{"compound": "(101) surface of α-cristobalite SiO2 with a single-silanol density of 4.9 nm⁻²", "system": "C atom (in CH2In; bonded to 2 H and In) of the adsorbed product of the step O-InMe2* → O-In(CH2)* + CH4 (earlier: InMe3 binds at O-H and loses Me as CH4), coverage 0.61 per nm²", "method": "PBEsol ΔSCF on r2SCAN+rVV10 geometries", "remark": "its lab check passed, but had no case like this; the product may have lower forms", "BE(C 1s) relative to E_vac of the surface prior to adsorption (single-line experimental calibration) [eV]": 288.62}
{"compound": "amorphous Ga-Zn oxide (Ga:Zn = 1:1)", "system": "O atom (bonded to 2 Ga and 1 Zn; 2.53 Å from the defect) at an O vacancy holding one H (charge +1; as H on metal; the missing O was bonded to 1 Ga and 2 Zn; nearest metals Zn at 2.0 Å, Ga at 2.1 Å, Zn at 2.3 Å, Ga at 2.9 Å and Ga at 3.2 Å)", "method": "LAK on r2SCAN geometries", "remark": "such values missed their lab check; a learned potential made the glass", "nuclear quadrupole coupling constant C_Q of ¹⁷O [MHz]": 5.25}
{"compound": "bare AlN(10-10) surface", "system": "ordered monolayer of the phosphonic acid C10H6F17O3P (R-PO(OH)2 → RPO3H* + H*, R = 1H,1H,2H,2H-perfluorodecyl, H* on a surface anion), 2.59 molecules per nm², 2 per cell", "method": "optB88-vdW on rev-vdW-DF2 geometries", "remark": "this kind of calculation missed its lab check; such changes were mostly too negative; protons moved, so the layer isn't quite the equation's product", "coating-induced work function change Δφ from the vacuum level shift under flat-band conditions [eV]": 2.22}
{"compound": "luzonite Ga3AlAs4", "space_group": "P-43m", "system": "Au at the Ga position (AuGa), an ordered alloy", "method": "HSE06 hybrid DFT", "remark": "spin-orbit coupling matters here, and is left out; less sure for a partly filled d or f shell", "charge-state transition level (-/2-) referenced to the VBM [eV]": 0.81, "charge-state transition level (-/2-) under the CBM [eV]": 0.86}
{"compound": "gas-phase dissociative ionization e⁻ + Pt(CO)3(SMe2) → Pt(CO)3⁺ + Me2S + 2 e⁻", "method": "PBE0-D3(BJ)//ωB97X-D3(BJ)", "remark": "not checked against measurements", "thermochemical reaction threshold ΔE(0 K) [eV]": 9.12}
{"compound": "amorphous gallium-zinc oxide (2:1 Ga:Zn)", "system": "O atom (neighbours Ga at 1.88 Å (which has 4 O), Ga at 1.91 Å (4 O), Ga at 1.91 Å (4 O); 2.65 Å from the defect) at interstitial H (charge -1; as H on metal; nearest metals Zn at 1.7 Å, Zn at 1.7 Å, Ga at 2.5 Å, Ga at 3.1 Å and Ga at 3.3 Å)", "method": "r2SCAN meta-GGA", "remark": "not checked against measurements; a learned potential made the glass; usually not the lowest form at this charge; includes a lasting rearrangement of the glass; without the cell's charged background, about 0.2 eV higher per unit of positive charge; with the core hole its sign may differ", "O 1s binding energy shift without final-state effects, relative to the O average in the defect-free film [eV]": 0.62, "O 1s binding energy shift without final-state effects, relative to the same atom in the absence of the defect [eV]": 0.57}
{"compound": "silicon", "system": "N at a substitutional site adjacent to S at a substitutional site (NSi–SSi), in its lowest form at each charge", "method": "HSE06 hybrid DFT", "remark": "a charge isn't stable at this strain", "ε(+1/0) − E_VBM at -2% (001) biaxial strain, lowest-energy orientation [eV]": 0.894, "ε(+1/0) − E_VBM at +2% (001) biaxial strain, lowest-energy orientation [eV]": 0.854}
{"compound": "gallium(III) phosphide", "system": "S at the P position adjacent to a H interstitial defect (S_{P}–H_{i}), in its lowest form at each charge", "method": "HSE06 hybrid DFT", "remark": "the pair may not be bound; not checked against measurements", "minimum eigenvalue of the elastic dipole tensor P(q = +2), electron chemical potential at the VBM (positive for a defect that expands the host) [eV]": 6.2, "P2 (principal elastic dipole components ordered P1 ≤ P2 ≤ P3, positive = expansive), q = +2, EF = E_VBM [eV]": 6.9, "largest principal value of the elastic dipole tensor in charge state +2 with the Fermi level at the VBM (positive for lattice expansion) [eV]": 11.5}